Simulation summary

crystal  system  functional  remark  result
Ge3≡Ge• dangling bond near the HfO2/Ge(001) interface  0.6 Å into the Ge from interface 1, the upper (001) face of Ge against HfO2, total charge +1, reaction: Ge-H + H on an anion → bare Ge + H2  HISS  one path at one site in one model; an end point may not be fully relaxed; may include a change elsewhere in the stack; more than one step, with one saddle converged; the path dips below its start; not checked against measurements  forward barrier height 2.40 eV
Si• with Ge, O and Si back bonds near the interface of HfO2/SiO2 on Si0.5Ge0.5(001) coherently strained to Si  0.4 Å into the Si0.5Ge0.5 from interface 4, the lower (001) face of Si0.5Ge0.5 against SiO2, total charge 0, reaction: Si-H + HF → Si-F + H2  HISS  one path at one site in one model; an end point may not be fully relaxed; not checked against measurements  forward barrier height 1.84 eV; reverse reaction barrier 2.78 eV; energy change of the reaction (products minus reactants) -0.94 eV
vacant O site near the boundary between non-crystalline ZrO2 and non-crystalline Al2O3  5.4 Å into the amorphous ZrO2 from interface 1, total charge 0, reaction: the O vacancy + H2 → 2 H on its cations  RPBE  one path at one site in one model; the start was held apart, and is no minimum; the H2 is bound to the site; a doubtful saddle; no saddle lies above both ends; the climb out of an intermediate well exceeds this barrier; more than one step, with one saddle converged; not checked against measurements  forward barrier height 0.00 eV
regular hafnium–oxygen bond near the interface of amorphous HfO2 deposited on amorphous SiO2 (model 2)  0.9 Å into the amorphous HfO2 from interface 1, total charge 0, reaction: among the atoms of Hf-O + H2, a step that breaks Hf-O and H-H and forms Hf-O, Hf-H, Hf-O and O-H  HISS  one path at one site in one model; a more direct path may be much lower; may include a change elsewhere in the stack; not checked against measurements  forward barrier height 0.56 eV
Si dangling bond back-bonded to three C atoms near the Al2O3/4H-SiC(0001) interface  0.8 Å into the 4H-SiC from interface 1, the Si face, (0001), of 4H-SiC against Al2O3, total charge 0, reaction: Si• + HCl → Si-Cl + H  DFT-r2SCAN  one path at one site in one model; the start was held apart, and is no minimum; a doubtful saddle; no saddle lies above both ends; not checked against measurements  forward barrier height 0.00 eV
nitrogen vacancy near the Al2SiO5/GaN(0001) interface  4.1 Å into the GaN from interface 1, the Ga face, (0001), of GaN against Al2SiO5, total charge +2, reaction: H in the N vacancy → the vacancy + H on a nearby anion  HISS  one path at one site in one model; not checked against measurements  forward barrier height 2.53 eV; reverse reaction barrier 1.62 eV; energy change of the reaction (products minus reactants) 0.91 eV
gallium dangling bond back-bonded to three nitrogen atoms near the interface of SiO2 on polar GaN faces  0.7 Å into the GaN from interface 1, the Ga face, (0001), of GaN against SiO2, total charge 0, reaction: among the atoms of Ga-H + HF, a step that breaks Ga-H and F-H and forms Ga-F, Ga-H and H-H  DFT-r2SCAN  one path at one site in one model; a more direct path may be much lower; an end point may not be fully relaxed; the path dips below its start; not checked against measurements  forward barrier height 0.18 eV
Ge dangling bond backed by two Ge atoms and one Si atom near the interface of SiO2 on Si0.25Ge0.75(001) at its own lattice constant  0.5 Å into the Si0.25Ge0.75 from interface 2, total charge 0, reaction: Ge-H → H in one of that atom's back bonds  DFT-r2SCAN  one path at one site in one model; the same calculation in HSE06 missed its lab check  forward barrier height 1.38 eV